First-principles data

optB88-vdW predicts that Mn2FeZn (P4/mmm) (remark: doubtful: it includes the strain energy of another functional's geometry) has a ΔHf of 0.12 eV atom⁻¹.
PET-MAD-S 1.6 (machine-learned potential) predicts that AlMoNb₂ (Ama2) has a ΔHf of -0.25 eV atom⁻¹.
HSE predicts that CdNa₂SnTe₄ (I-4) has a ΔHf of -0.63 eV atom⁻¹.
GGA-PBEsol gives CdPb2SeTe2 (I-4m2) a ΔHf of -0.23 eV atom⁻¹.
MACE-MPA-0 (machine-learned potential) predicts that CdMg₂O₃ (Immm) has a ΔHf of -2.20 eV atom⁻¹.
MACE-MPA-0 (machine-learned potential) predicts that Ca₄ScTe₆Y (C2/m) has a ΔHf of -1.50 eV atom⁻¹.
r²SCAN+rVV10 predicts that FeGeLa (I4₁md) (remark: not the ground state) has a ΔHf of -0.41 eV atom⁻¹.
r²SCAN+D3(BJ) gives KNa2P (Pmmn) (remark: doubtful: it includes the strain energy of another functional's geometry) a ΔHf of -0.43 eV atom⁻¹.